DFT results

With B2GP-PLYP-D3(BJ)//ωB97X-D3(BJ), we obtain for the reaction Co(SiH3)(CO)2(g) + e⁻ → Co(CO)2⁺(g) + SiH3⁻(g) + e⁻ (remark: not checked against measurements; a ground state's spin is unsure) a thermodynamic threshold energy at 0 K of 7.53 eV.
Calculations on electron-impact dissociative attachment of SbO2F gas forming SbOF and O⁻ with ωB97M-V//ωB97X-D3(BJ) (remark: not checked against measurements) yield a thermodynamic threshold energy at 0 K of 0.45 eV.
With PBE0-D3(BJ)//ωB97X-D3(BJ), we obtain for the gas-phase DEA reaction AlCl2(SH) + e⁻ → AlCl(SH)⁻ + Cl (remark: not checked against measurements) a thermodynamic threshold energy at 0 K of 2.81 eV.
With CCSD(T)//ωB97X-D3(BJ), we obtain for the gas-phase dissociative electron attachment e⁻ + AlMe(NH2) → Al(NH2) + CH3⁻ (remark: not checked against measurements) a thermodynamic threshold energy at 0 K of 1.56 eV.